Task: estimate the r2SCAN+rVV10 result for the band of the O-H stretch of weakly hydrogen-bonded OH bonded to Si (the lower in wavenumber of 2 such; one mode per cell) at the reacting site after the step O-MoOCl3* + H2O → O-MoOCl2(OH)* + HCl (earlier: MoOCl4 binds at O-H and loses Cl as HCl) on (101)-oriented alpha-cristobalite SiO₂ with 4.9 Q3 Si-OH surface sites per nm² (1.6 nm² surface cell) (remark: such values missed their lab check in r2SCAN+rVV10; the product may have lower forms).
Answer: harmonic frequency ω 3665 cm⁻¹ and vibrational wavenumber in the harmonic approximation with hydrogen exchanged for deuterium 2670 cm⁻¹